DFT results

The Ag_{Mg} defect (13-fold site) in Mg2Hf2Pt3 (R3m) (1 in every 8 substituted) was studied in DFT (r2SCAN), where its substitutional energy equals 1.3 eV.
Experiment gives HfO2 (phase not stated) a formation enthalpy of -273.6 kcal/mol (298.15 K, combustion calorimetry). hafnium dioxide (HfO2) (P4/nbm) was studied in DFT (r2SCAN), where its formation energy from the elements equals -3.7 eV atom⁻¹.
Within DFT (PBEsol), a (100)-oriented Sc2Mn2CSi2 surface (I4/mmm) (film thickness 3.8 Å) is found to have an electronic density of states near the Fermi level (within about 0.2 eV) of 0.611 states/eV per atom and a largest single-site spin moment (m_max) of 2.427 Bohr magnetons.
A nanosheet of ZrSe2I2 (C2/m) (number of layers: 3) was studied in HSE06+D3, where its computed lowest direct bandgap equals 2.080 eV.
Within MACE-MPA-0 (machine-learned potential), a (10-10)-oriented Zr6Al2P surface (P-62m) (film thickness 6.5 Å) is found to have a surface formation energy of 1.7 J/m².
The Ga_{Mn}[0] defect in Cr3MnGa2 (P4mm) (cell size N_atoms = 24) was studied in rMS-RPBEl (remark: doubtful), where its electronic density of states near the Fermi level (within about 0.4 eV) equals 0.480 states/eV per atom, its spin polarization near E_F equals -1.91 %, its net magnetic moment of the simulation cell (spin only) equals 7.172 Bohr magnetons and its largest single-site spin moment (m_max) equals 2.249 Bohr magnetons.
Within N12, ZrVSnSe6 (Cm) (remark: doubtful: it includes the strain energy of another functional's geometry) is found to have a formation energy from the elements of -0.7 eV atom⁻¹.
mercury chromium selenide (HgCr2Se4) (I4_1/amd) was studied in PBEsol+DMFT, where its largest long-lived d-shell local moment in the paramagnetic state equals 3.273 Bohr magnetons and its maximum short-time (τ = 0) d-shell moment equals 3.480 Bohr magnetons.
N substituting for O (next to 2 Ta) in Sr3Ta2TiO9 (P-3m1) (11.1% N) was studied in DFT (PBEsol), where its electronic density of states near the Fermi level (within about 0.4 eV) equals 0.173 states/eV per atom.
Within DFT (PBEsol), Sn substituting for Bi in GdBiO4 (C2/c) (1 in 4) is found to have a lattice parameter a of 7.201 Å, a lattice parameter b of 11.08 Å, a lattice parameter c of 5.245 Å, an avg. dopant–NN distance (6 neighbors) of 2.121 Å and a change in average atomic volume of -1.268 %.
As measured, undoped BN (hexagonal, P63/mmc) has a band gap of 6.4 eV (approximate). Within DD-RSH-CAM, the Ni_{B} defect in wurtzite boron nitride (1 in every 36 substituted) (remark: doubtful) is found to have a computed largest spacing between adjacent energy levels near the Fermi level of 4.389 eV.
A nanosheet of Y2CI2 (R-3m) (number of layers: 2) was studied in HSE06+D3, where its ionization energy equals 5.6 eV.
Within DFT (r2SCAN), the (101) surface of Mn2GeSe4 (I-42m) (10.1 Å film) (remark: not the ground state) is found to have a surface formation energy of 0.4 J/m².
Ba3SrSe3Te (Immm) was studied in DFT (PBEsol), where its formation energy from the elements equals -1.9 eV atom⁻¹.
The (100) surface of TaVO5 (P4/n) (10.2 Å film) was studied in sX-LDA (remark: doubtful: the cell's symmetry or starting geometry may have kept it from a lower structure), where its ionization energy equals 8.6 eV.
Within DFT (PBEsol), a (110)-oriented Fe5Pt2Pd2Ni surface (P4mm) (film thickness 5.6 Å) is found to have an electronic density of states near the Fermi level (within about 0.2 eV) of 0.936 states/eV per atom and a largest single-site spin moment (m_max) of 3.174 Bohr magnetons.